OH-terminated amorphous SiO2 (4.1 OH nm⁻²), reaction C2F3O2* + H2O → CF3COOH + OH* at a full inhibitor layer of CF3COOH (bound by CF3COOH + OH* → C2O2F3* + H2O; 3.4 per nm²), 1.45 nm² supercell, gas pressure 10 Pa by transition-state theory on r2SCAN+rVV10 (remark: this method missed its lab check on layers' densities and losses; one patch of a glass that a learned potential made; the slab has a lower form; with estimated vibrations) => Arrhenius activation energy of desorption of the gaseous product (250 °C) 0.73 eV, log10 of the prefactor of desorption of the gaseous product in s⁻¹ (250 °C) 17.2, log10 of the rate constant of desorption of the gaseous product in s⁻¹ (250 °C) 10.2
a-Si3N4 slab terminated by NH2 (4.3 nm⁻²) and NH (4.3 nm⁻²), reaction [C8H17O3P]H* + Hf(NMe2)4 → [C8H17O3P]Hf(NMe2)3* + HNMe2 (Hf(NMe2)4 = tetrakis(dimethylamido)hafnium) at a full inhibitor layer of octylphosphonic acid (bound by OctPO3H2 + NH2* → PC8H18O3* + NH3; 4.3 per nm²), less one molecule per cell,, 1.16 nm² supercell, gas pressure 10 Pa by transition-state theory on ωB97M-V//r2SCAN+rVV10 (remark: not checked against measurements; its edge-sharing tetrahedra may be unusually reactive; one patch of a glass that a learned potential made; the reference layer relaxed to a lower form; the slab has a lower form; with estimated vibrations) => Arrhenius activation energy of desorption of the gaseous product (250 °C) 0.68 eV, log10 of the rate constant of desorption of the gaseous product in s⁻¹ (250 °C) 11.6
OH-terminated amorphous HfO2 (6.7 OH nm⁻²), reaction C4H11O3Si* + H2O → Si(nBu)(OH)3 + OH* at a full inhibitor layer of butyltrihydroxysilane (bound by Si(nBu)(OH)3 + OH* → SiC4H11O3* + H2O; 4.2 per nm²), 1.19 nm² supercell, gas pressure 10 Pa by transition-state theory on rev-vdW-DF2//r2SCAN+rVV10 (remark: r2SCAN+rVV10 missed its lab check on layers' densities and losses; one patch of a glass that a learned potential made; the reference surface relaxed to a lower form) => Arrhenius activation energy of desorption of the gaseous product (250 °C) 1.10 eV, log10 of the rate constant of desorption of the gaseous product in s⁻¹ (250 °C) 10.5
wurtzite CoO(0001) with 5.7 bridging OH per nm² (a model of cobalt's native oxide), reaction O-H* + Hf(NMe2)4 → O-Hf(NMe2)3* + HNMe2 (Hf(NMe2)4 = tetrakis(dimethylamido)hafnium) at a full inhibitor layer of butylphosphonic acid (bound by BuPO3H2 → PC4H10O3* + H*; 2.8 per nm²), less one molecule per cell,, 1.40 nm² cell, gas at 10 Pa by transition-state theory on r2SCAN+rVV10 (remark: not checked against measurements; a product has no bond to the surface, and might desorb; with estimated vibrations) => Arrhenius activation energy of desorption of the gaseous product (250 °C) 0.49 eV, log10 of the prefactor of desorption of the gaseous product in s⁻¹ (250 °C) 16.8, log10 of the rate constant of desorption of the gaseous product in s⁻¹ (250 °C) 12.1